Computed values

According to DD-RSH-CAM, Re_Si in Si₂CN₄ (No. 41) has a nearest-neighbour Re–N distance, charge state 0 of 1.87 Å, a Re off-site displacement, q = 0 of 0.23 Å, a nearest-neighbour Re–N distance, charge state -1 of 1.92 Å, a Re off-site displacement, q = -1 of 0.27 Å, a nearest-neighbour Re–N distance, charge state -3 of 1.62 Å and a Re off-site displacement, q = -3 of 1.37 Å.